Calculated properties

DFT (PBEsol) run on MgPb2Fe2S5 (R3m) finished: E_f = -0.47 eV/atom
r2SCAN+rVV10 run on Mo1 O6 Ta1 V1 (P42nm) (remark: not the ground state; doubtful: it includes the strain energy of another functional's geometry) finished: E_f = -2.66 eV/atom
rev-vdW-DF2 run on Cd1 Li2 Se4 Si1 (I-4) finished: E_f = -0.81 eV/atom
DFT (r2SCAN) run on Hg2 Mg1 Te3 (P3m1) finished: E_f = -0.48 eV/atom
rSCAN run on PdNiSi2 (Pmn21) (remark: doubtful: it includes the strain energy of another functional's geometry) finished: E_f = -0.43 eV/atom
DFT (r2SCAN) run on GaAl4P4Sb (R3m) finished: E_f = -0.55 eV/atom
hybrid DFT (HSE06) run on Ba1 N3 Ti2 (Immm) finished: E_f = -1.42 eV/atom
PET-OMAD-S (machine-learned potential) run on InB4PSb4 (I-4) finished: E_f = 0.31 eV/atom